Computed values

We ran HISS on HfSc2Zn6Zr3 (I4mm, tetragonal) ((001) biaxial strain, ε∥ = +2%, ε⊥ = 0) and found that its DOS within ~0.4 eV of EF is 0.482 states/eV per atom.
When Sb4As2TeS3 (Cm) is calculated with rev-vdW-DF2, the DOS within ~0.2 eV of EF is 0.028 states/eV per atom.
When Co3Ga4Pt (R3, rhombohedral) (ferromagnetic order) is calculated with DFT-PBEsol, the atomic volume is 13 Å^3/atom.
When Ba3Cl2O5Tb2 (I4/mmm, tetragonal) is calculated with DFT-PBEsol, the bulk modulus K is 72 GPa.